DFT results

Calculations on a Mo substitutional on Ga in α-GaN (charge +2, spin 1/2, about Cs symmetry, nucleus: Ga with 4 N at 1.93 to 2.03 Å, 3.26 Å from the atom with the most spin, mean of 2 alike) with r2SCAN on HSE06 geometries (remark: the isotropic part lacks core polarization; in a test radical the isotropic part was over 25% off the all-electron value) yield an isotropic ⁶⁹Ga hyperfine coupling a of 69.9 MHz and an axial ⁶⁹Ga hyperfine coupling b (A∥ = a + 2b) of 4.96 MHz.
Calculations on an Ir substitutional on Ga in zinc-blende GaAs in F4̄3m (charge 0, spin 1, about Cs symmetry, nucleus: Ga with 4 As at 2.45 to 2.49 Å, 3.99 Å from the atom with the most spin, mean of 2 alike) with PBEsol on HSE06 geometries (remark: the ground state is unsure; the isotropic part lacks core polarization) yield an isotropic ⁶⁹Ga hyperfine coupling a of 41.3 MHz and an axial ⁶⁹Ga hyperfine coupling b (A∥ = a + 2b) of 2.00 MHz.
With DD-PBE0 on HSE06 geometries, we obtain for a Rh substitutional on Ga in β-Ga₂O₃ in C2/m (charge +1, spin 1/2, on the Ga site with 6 O at a mean 2.00 Å, about Cs symmetry, nucleus: Ga with 4 O at 1.82 to 1.90 Å, 3.34 Å from the atom with the most spin) (remark: the isotropic part lacks core polarization) an isotropic ⁶⁹Ga hyperfine coupling a of 16.2 MHz and an axial ⁶⁹Ga hyperfine coupling b (A∥ = a + 2b) of 2.72 MHz.
With HSE06, we obtain for Si on Ga's site next to interstitial H in zinc-blende GaP in F-43m (charge +1, spin 1/2, about C3v symmetry, nucleus: Ga with 4 P at 2.34 to 2.37 Å, 6.49 Å from the atom with the most spin, mean of 3 alike) (remark: this charge is never the stable one; the isotropic part lacks core polarization) an isotropic ⁶⁹Ga hyperfine coupling a of 48.7 MHz and an axial ⁶⁹Ga hyperfine coupling b (A∥ = a + 2b) of 3.11 MHz.
Calculations on the Ga-O pair (Ga_Al–O_N) in wurtzite AlN in P6₃mc (charge 0, spin 1/2, about Cs symmetry, nucleus: Ga with 3 N at 1.96 to 1.97 Å, part of the defect and with the most spin) with r2SCAN on HSE06 geometries (remark: this charge is never the stable one; the isotropic part lacks core polarization; in a test radical the isotropic part was over 25% off the all-electron value) yield an isotropic ⁶⁹Ga hyperfine coupling a of 2925 MHz and an axial ⁶⁹Ga hyperfine coupling b (A∥ = a + 2b) of 85.2 MHz.
With DD-PBE0 on HSE06 geometries, we obtain for Ga on Mg's site next to Ti on Mg's site in MgO in Fm-3m (charge 0, spin 1/2, about C2v symmetry, nucleus: Ga with 4 O at 2.08 to 2.24 Å, part of the defect, 2.62 Å from the atom with the most spin) (remark: this charge is never the stable one; the isotropic part lacks core polarization) an isotropic ⁶⁹Ga hyperfine coupling a of -1725 MHz and an axial ⁶⁹Ga hyperfine coupling b (A∥ = a + 2b) of 3.40 MHz.